Calculated properties

## rock-salt MgO with 4 Y for Mg and 2 Mg vacancies in 16 formula units, lowest arrangement found, stress-free, space group C2, pseudocubic axes a ≤ b ≤ c
r2SCAN+rVV10 results
remark: not checked against measurements
a-axis length: 4.291 Å
cell parameter along the b axis: 4.458 Å
c-axis length: 4.458 Å
cell volume per formula unit: 21.30 Å³
maximum deviation of the cell angles from 90°: 1.4 degrees

## perovskite SrZrO3 with 1 Zr vacancy and 2 O vacancies in 8 formula units, lowest arrangement found, stress-free, space group P1, pseudocubic axes a ≤ b ≤ c
DFT (LDA) results
remark: not checked against measurements; the perovskite cell is partly reconstructed
a-axis length: 3.964 Å
cell parameter along the b axis: 4.133 Å
c-axis length: 4.192 Å
cell volume per formula unit: 68.66 Å³
⟨B–X–B⟩ angle (B = octahedral cation, X = bridging anion): 152.4 degrees
maximum deviation of the cell angles from 90°: 0.7 degrees

## zinc-blende-phase Al0.67Sc0.33N alloyed with P on 4.17% of the anion sublattice, σ = 0, single SQS configuration, Al32Sc16P2N46
DFT (LDA) results
remark: not checked against measurements
cell length a: 4.537 Å

## (Li, V) co-doped layered hexagonal AlN with 12.5% Li and 12.5% V on the cation sites, layers held flat, σ = 0, single SQS configuration, Al36Li6V6N48
DFT (r2SCAN) results
remark: not checked against measurements
cell length a: 3.309 Å
unit-cell parameter c: 4.170 Å